DFT results

r2SCAN gives V3Mn2Ga2 [R-3m] a ρλ product along the least favorable axis of 58.8 ×10⁻¹⁶ Ω m².
r2SCAN gives orthorhombic Ca₂LaRh [Pnma] a ρλ product along the least favorable axis of 54.2 ×10⁻¹⁶ Ω m².
r2SCAN gives SrPt2Sb2 [I4/mmm] a ρλ product along the least favorable axis of 16.7 ×10⁻¹⁶ Ω m².
r2SCAN gives orthorhombic HfNi₂Cu [Pmmn] a ρλ product along the least favorable axis of 20.4 ×10⁻¹⁶ Ω m².
r2SCAN gives hexagonal ZrTiGe [P6̄2m] a ρλ product along the least favorable axis of 53.4 ×10⁻¹⁶ Ω m².
r2SCAN predicts that orthorhombic Nb₆VSn [Cmmm] has a ρλ product along the least favorable axis of 19.5 ×10⁻¹⁶ Ω m².
r2SCAN predicts that monoclinic ordered Hf₀.₅Zr₀.₅Si [P2₁/m] has a ρλ product along the least favorable axis of 34.9 ×10⁻¹⁶ Ω m².
r2SCAN predicts that tetragonal TiNi₄P₂ [P4₂/mnm] has a ρλ product along the least favorable axis of 16.1 ×10⁻¹⁶ Ω m² and a degree of transport spin polarisation of 4 %.